[HSE06] B3 AlP: assured hole DOS mass mdh calculated with the HSE06 hybrid functional = 1.58 mₑ